Q: What does r²SCAN + transition-state theory with r²SCAN vibrations give for intermetallic Al6Re (No. 63) (Al-rich by 0.2 at.%) (remark: this method missed its lab check on diffusion in compounds; a lower path may exist; may not be converged with the cell's size)?
A: The local Arrhenius slope at 300 °C, as an activation energy, of the net-transport (not tracer) diffusivity of Re in the b direction is 4.24 eV, the log10 D_Re (cm²/s) at 100 °C, ∥ b, net transport, not tracer is -59.7, the log10 D_Re (cm²/s) at 300 °C, ∥ b, net transport, not tracer is -39.6, the log10 D_Re (cm²/s) at 400 °C, ∥ b, net transport, not tracer is -34.1, the pre-exponential factor of the net-transport (non-tracer) diffusion coefficient of Re along the b axis is 0.004 cm²/s and the Va of D_Re parallel to the b-axis (net-transport diffusivity, not tracer) is 0.47 atomic volumes.